Computed values

crystal & space group & theory & E$_{form}$ [eV per atom] \\
\hline
α-Sr$_2$CrO$_4$ & I4/mmm & r2SCAN+rVV10 & -2.88 \\